DFT results

crystal	symmetry	system	method	remark	ionization potential (IP) [eV]
BeCl2 (110)	P2_13	-	DFT (r2SCAN)	-	7.27
PbYBiZrO6 (010)	P2/c	-	r²SCAN+rVV10	-	4.78
Ca2CrRe2O12 (110)	Pba2	no spin	DFT (r2SCAN)	-	7.33
LaTmSc2O6 (010)	Pmc2_1	-	DFT (r2SCAN)	4f levels left out	5.45
AgGeSbSe3	Cc	(010) surface	DFT (r2SCAN)	-	5.30
La2Si2As2P3H (102)	P2_1	-	DFT (r2SCAN)	-	4.44
Cd4Se3S (010)	Pmn2_1	-	DFT (r2SCAN)	-	5.96
BaSrAuSb (101)	P4/nmm	-	DFT (r2SCAN)	-	3.18